Simulation summary

HSE03 run on PbGeBr2I2 (P2/m), two-dimensional (2D) nanosheet, 2L finished: IP = 6.8 eV
PBE+D3(BJ) run on (100) Mg2Ge3O8 surface (C2/m), d_slab = 4.9 Å finished: IP = 5.2 eV
DFT-PBE run on HfZrTi2O8 (I-4m2), (100) surface, 10.2 Å film finished: IP = 7.0 eV
DFT-PBE run on (11-20) Al3As2Sb surface (P3m1), d_slab = 10.3 Å finished: IP = 5.0 eV
DFT-PBE run on yttrium scandium nitride (YSc2N3), (110) thin film, approx. thickness: 9 Å, orientation: {100} (parent cubic basis), substitution: Al for outermost Y finished: IP = 4.1 eV
LAK run on (010) ferroelectric sodium nitrite surface, d_slab = 10.8 Å finished: IP = 6.7 eV
PBE+D3(BJ) run on KSbO2 (C2/c), (001) surface, 6.9 Å film finished: IP = 4.4 eV
DFT-HSE06 run on Bi3Sb3Se8S, two-dimensional (2D) nanosheet finished: IP = 6.0 eV
DFT-PBE run on YTaO4 (P21), (100) surface, 5.2 Å film finished: IP = 6.7 eV
DFT-PBEsol run on LaAgOS (P4/nmm), (100) surface, 4.1 Å film finished: IP = 4.7 eV
HSE06@PBE run on rhombohedral Bi2Se3 (R-3m), sheet, 1 layer finished: IP = 6.3 eV
HSE06@PBE run on (11-20) Ga2PAs surface (P3m1), d_slab = 3.9 Å finished: IP = 6.1 eV